First-principles data

compound & symmetry & case & functional & result \\
\hline
TiPS$_{3}$ & R$\bar{3}$, #148 & - & PBE+D3(BJ) & density of states within about 0.2 eV of the Fermi level 0.462 states/eV per atom; spin polarisation near the Fermi level 5.91 %; largest spin moment on one atom 0.502 μB \\
GeSc2Te4 & R-3m & - & PBEsol & density of states within about 0.2 eV of the Fermi level 0.952 states/eV per atom \\
NiAs-type titanium arsenide & P6$_{3}$/mmc, #194 & (0001) in-plane biaxial strain of +0.8% & PBE & density of states within about 0.2 eV of the Fermi level 0.829 states/eV per atom; mean Fermi velocity 2.850 10⁵ m/s; energy relative to the unstrained cell 1.048 meV/atom; mean in-plane stress, positive in tension 1.089 GPa \\
LuNbSe4 & - & sheet, +1.5% uniaxial strain in its plane, at right angles to a shortest lattice vector, other dimensions held & PBEsol & density of states within about 0.2 eV of the Fermi level 0.151 states/eV per atom; energy relative to the unstrained cell 1.745 meV/atom; uniaxial stress, positive in tension 0.873 N/m \\
FeCo$_{2}$Ni & P4/mmm, #123 & - & RPBE & density of states within about 0.2 eV of the Fermi level 1.197 states/eV per atom; mean Fermi velocity 2.612 10⁵ m/s; spin polarisation near the Fermi level -75.17 %; largest spin moment on one atom 2.672 μB \\
mercury telluride (HgTe) & Pm$\bar{3}$m, #221 & - & PW91 & density of states within about 0.2 eV of the Fermi level 0.808 states/eV per atom; mean Fermi velocity 7.298 10⁵ m/s \\
B2 cobalt aluminide & - & - & PBE & density of states within about 0.2 eV of the Fermi level 0.430 states/eV per atom; mean Fermi velocity 2.836 10⁵ m/s \\
AgInB$_{2}$C$_{2}$ & P$\bar{3}$m1, #164 & P = 3 GPa & LDA+SOC & density of states within about 0.2 eV of the Fermi level 0.188 states/eV per atom \\